the gas-phase dissociative ionization e⁻ + TiCp(OMe)3 → TiCp(OMe)2⁺ + OCH3 + 2 e⁻ was studied in r²SCAN-D4//ωB97X-D3(BJ) (remark: not checked against measurements), where its thermodynamic threshold energy at 0 K equals 9.84 eV.
the gas-phase dissociative ionization e⁻ + CHCl=CHCl → CHCl⁺ + CHCl + 2 e⁻ (parent molecule: (Z)-1,2-dichloroethylene) was studied in CCSD(T)//ωB97X-D3(BJ) (remark: a ground state's spin is unsure; spin-contaminated), where its thermodynamic threshold energy at 0 K equals 15.71 eV.
the gas-phase dissociative ionization e⁻ + LaH → La⁺ + H + 2 e⁻ was studied in CCSD(T)//ωB97X-D3(BJ) (remark: not checked against measurements; an atom's spin-orbit lowering may be too small), where its thermodynamic threshold energy at 0 K equals 8.29 eV.
the gas-phase dissociative ionization e⁻ + GaCl2 → GaCl + Cl⁺ + 2 e⁻ was studied in CCSD(T)//ωB97X-D3(BJ) (remark: not checked against measurements), where its thermodynamic threshold energy at 0 K equals 14.86 eV.
Within ωB97M-V//ωB97X-D3(BJ), the gas-phase ion-pair formation e⁻ + In(EtCp)Me2 → InMe2⁺ + EtCp⁻ + e⁻ (remark: not checked against measurements) is found to have a thermodynamic threshold energy at 0 K of 6.69 eV.
the gas-phase ion-pair formation e⁻ + RhH(PF3)3 → Rh(PF3)3⁺ + H⁻ + e⁻ was studied in ωB97M-V//ωB97X-D3(BJ) (remark: not checked against measurements), where its thermodynamic threshold energy at 0 K equals 9.72 eV.
the reaction WH2F4(g) + e⁻ → WHF4⁺(g) + H⁻(g) + e⁻ was studied in CCSD(T)//ωB97X-D3(BJ) (remark: not checked against measurements), where its thermodynamic threshold energy at 0 K equals 10.34 eV.
Within CCSD(T)//ωB97X-D3(BJ), the gas-phase dissociative ionization e⁻ + SiMe2 → SiMe + CH3⁺ + 2 e⁻ (remark: not checked against measurements) is found to have a thermodynamic threshold energy at 0 K of 12.94 eV.
the gas-phase dissociative ionization e⁻ + nBuNH2 → CH3CH2CH2CH2NH⁺ (rearranged) + H + 2 e⁻ (parent molecule: butylamine) was studied in CCSD(T)//ωB97X-D3(BJ), where its thermodynamic threshold energy at 0 K equals 9.41 eV.
Within r²SCAN-D4//ωB97X-D3(BJ), the gas-phase dissociative ionization e⁻ + SiHMe(OEt)2 → SiHMe(OEt)⁺ + OEt + 2 e⁻ (remark: not checked against measurements; a structure keeps a stray imaginary mode) is found to have a thermodynamic threshold energy at 0 K of 11.19 eV.
Within B2GP-PLYP-D3(BJ)//ωB97X-D3(BJ), the fragmentation of gaseous HfCl(NH2) into HfCl and NH2⁻ upon electron capture (remark: not checked against measurements; the spin-orbit correction may lower a closed shell slightly too much; spin-contaminated) is found to have a thermodynamic threshold energy at 0 K of 3.95 eV.
Within PBE0-D3(BJ)//ωB97X-D3(BJ), H⁺ fragment ion production via e⁻ + InH3(PH3) → InH2(PH3) + H⁺ + 2e⁻ in the gas phase (remark: not checked against measurements) is found to have a thermodynamic threshold energy at 0 K of 16.60 eV.
Within CCSD(T)//ωB97X-D3(BJ), the dissociative attachment process e + GeCl2 → Cl⁻ + GeCl in the gas phase (remark: not checked against measurements) is found to have a thermodynamic threshold energy at 0 K of 0.50 eV.
H⁺ fragment ion production via e⁻ + AsH(SiH3) → As(SiH3) + H⁺ + 2e⁻ in the gas phase was studied in r²SCAN-D4//ωB97X-D3(BJ) (remark: not checked against measurements), where its thermodynamic threshold energy at 0 K equals 16.52 eV.
Within r²SCAN-D4//ωB97X-D3(BJ), the gas-phase dissociative ionization e⁻ + SiMe3(NCO) → SiMe3⁺ + NCO + 2 e⁻ (remark: not checked against measurements) is found to have a thermodynamic threshold energy at 0 K of 11.44 eV.
the gas-phase ion-pair formation e⁻ + dmae → (CH3)2NCH2CHO⁺ + H⁻ + e⁻ (parent molecule: 2-dimethylaminoethoxyl radical) was studied in PBE0-D3(BJ)//ωB97X-D3(BJ) (remark: not checked against measurements), where its thermodynamic threshold energy at 0 K equals 8.03 eV.
the gas-phase dissociative ionization e⁻ + Pt(MeCp)Me2 → PtMe2⁺ + MeCp + 2 e⁻ was studied in r²SCAN-D4//ωB97X-D3(BJ) (remark: not checked against measurements), where its thermodynamic threshold energy at 0 K equals 10.57 eV.
SrBr(g) + e⁻ → Sr(g) + Br⁻(g) was studied in ωB97M-V//ωB97X-D3(BJ) (remark: not checked against measurements), where its thermodynamic threshold energy at 0 K equals 0.24 eV.
the gas-phase ion-pair formation e⁻ + TiCl4(NMe3) → TiCl3(NMe3)⁺ + Cl⁻ + e⁻ was studied in ωB97M-V//ωB97X-D3(BJ) (remark: not checked against measurements), where its thermodynamic threshold energy at 0 K equals 6.44 eV.
the gas-phase dissociative ionization e⁻ + SnMe3(CH2tBu) → SnMe2(CH2tBu)⁺ + CH3 + 2 e⁻ was studied in B2GP-PLYP-D3(BJ)//ωB97X-D3(BJ) (remark: not checked against measurements), where its thermodynamic threshold energy at 0 K equals 8.92 eV.
Within PBE0-D3(BJ)//ωB97X-D3(BJ), the gas-phase dissociative electron attachment e⁻ + c-C3F6O → C2F3O (SMILES F[C]1OC1(F)F) + CF3⁻ (parent molecule: hexafluoropropylene oxide) (remark: not checked against measurements) is found to have a thermodynamic threshold energy at 0 K of 2.49 eV.
the dissociative attachment process e + RuI4 → I⁻ + RuI3 in the gas phase was studied in r²SCAN-D4//ωB97X-D3(BJ) (remark: not checked against measurements; the double hybrid and the other functionals disagree), where its thermodynamic threshold energy at 0 K equals -1.15 eV.
Within CCSD(T)//ωB97X-D3(BJ), the gas-phase dissociative ionization e⁻ + Si(NMe2)(OMe)2 → Si(OMe)2 + NMe2⁺ + 2 e⁻ (remark: not checked against measurements; a ground state's spin is unsure; the ion is taken intact, though it has a lower isomer) is found to have a thermodynamic threshold energy at 0 K of 10.90 eV.
Within B2GP-PLYP-D3(BJ)//ωB97X-D3(BJ), the gas-phase dissociative electron attachment e⁻ + ZrCpH2 → ZrH2 + Cp⁻ (remark: not checked against measurements) is found to have a thermodynamic threshold energy at 0 K of 3.02 eV.
Within r²SCAN-D4//ωB97X-D3(BJ), the gas-phase ion-pair formation e⁻ + AlH(vinyl) → AlH⁺ + C2H3⁻ + e⁻ (remark: not checked against measurements) is found to have a thermodynamic threshold energy at 0 K of 10.00 eV.
the gas-phase DEA reaction CoCl(NH2) + e⁻ → Co(NH2)⁻ + Cl was studied in ωB97M-V//ωB97X-D3(BJ) (remark: not checked against measurements), where its thermodynamic threshold energy at 0 K equals 3.60 eV.
the gas-phase dissociative electron attachment e⁻ + AlCl2(dmp) → AlCl2⁻ + dmp (dmp: 3-dimethylaminopropyl) was studied in r²SCAN-D4//ωB97X-D3(BJ) (remark: not checked against measurements), where its thermodynamic threshold energy at 0 K equals 2.35 eV.
the gas-phase ion-pair formation e⁻ + Ga(allyl) → Ga⁺ + allyl⁻ + e⁻ was studied in PBE0-D3(BJ)//ωB97X-D3(BJ) (remark: not checked against measurements), where its thermodynamic threshold energy at 0 K equals 7.87 eV.
the gas-phase DI channel e⁻ + CFClBr2 → 2e⁻ + CFClBr⁺ + Br was studied in PBE0-D3(BJ)//ωB97X-D3(BJ), where its thermodynamic threshold energy at 0 K equals 10.55 eV.
the gas-phase dissociative electron attachment e⁻ + AlF3 → AlF2⁻ + F was studied in B2GP-PLYP-D3(BJ)//ωB97X-D3(BJ) (remark: not checked against measurements), where its thermodynamic threshold energy at 0 K equals 4.70 eV.
the gas-phase DEA reaction CHF2CF2 + e⁻ → C2HF3⁻ + F (parent molecule: 1,1,2,2-tetrafluoroethyl radical) was studied in ωB97M-V//ωB97X-D3(BJ) (remark: not checked against measurements), where its thermodynamic threshold energy at 0 K equals 3.13 eV.
the gas-phase dissociative electron attachment e⁻ + SiCl2(OEt) → SiCl(OEt)⁻ + Cl was studied in B2GP-PLYP-D3(BJ)//ωB97X-D3(BJ) (remark: not checked against measurements), where its thermodynamic threshold energy at 0 K equals 2.29 eV.